Computed values

* MgCd2S3 (space group P3m1): PET-OMAD-S (machine-learned potential) wavenumber of the lowest-lying optical phonon at the Brillouin zone centre (negative if imaginary) 26.92 cm⁻¹
* SnPtZr (space group F-43m): r2SCAN meta-GGA wavenumber of the lowest-lying optical phonon at the Brillouin zone centre (negative if imaginary) 165.7 cm⁻¹
* SrMgS2O8 (space group R-3): r2SCAN meta-GGA wavenumber of the lowest-lying optical phonon at the Brillouin zone centre (negative if imaginary) 102.7 cm⁻¹
* MoCu2 (space group I4/mmm): HSEsol wavenumber of the lowest-lying optical phonon at the Brillouin zone centre (negative if imaginary) 156.4 cm⁻¹